Crystal	Space group	Functional	Bulk modulus [GPa]	lab value
4H-Cu	P63/mmc	PET-OMAD-S (machine-learned potential)	152	Cu (Fm-3m): bulk modulus = 138 GPa (293 K, 99.9% purity)
CaCu2SiP	I4mm	PET-OMat-S (machine-learned potential)	92	-
Sc4PAsBiSb	P2/m	PET-OMat-S (machine-learned potential)	73	-
La3AsS2	Immm	PBEsol	83	-
Co2Zn2Si	P-3m1	HISS	165	-
InGa2AsBi2	I-4m2	PBEsol	45	-
CsBaHgSb	F-43m	vdW-DF3-opt2	23	-
LiKMoO4	I-4	SevenNet-0 (machine-learned potential)	24	-